First-principles data

Hf$_{2}$ZrNi$_{2}$ in P4/mbm | r2SCAN | number of 5d electrons per hafnium atom in filled states: 3.1 | occupied Hf 5d band centre relative to E$_{F}$: -2.22 eV | number of 4d electrons per zirconium atom in filled states: 3.1 | occupied Zr 4d band centre relative to E$_{F}$: -1.68 eV | number of 3d electrons per nickel atom in filled states: 8.8 | occupied Ni 3d band centre relative to E$_{F}$: -2.36 eV
InTiTe2 in R3m | r²SCAN+rVV10 | Ti-projected spin moment magnitude from a calculation with spin-orbit coupling: 0.88 μB
Sc$_{6}$Ir$_{5}$Cu in Immm | r2SCAN | elastic constant C$_{11}$: 268 GPa | elastic constant C$_{12}$: 115 GPa | elastic constant C$_{13}$: 104 GPa | elastic constant C$_{22}$: 263 GPa | elastic constant C$_{23}$: 113 GPa | elastic constant C$_{33}$: 269 GPa
YInCl$_{4}$ in C2/c | r²SCAN+rVV10 | distance between the nearest yttrium and chlorine atoms: 2.59 Å | distance between the nearest indium and chlorine atoms: 2.94 Å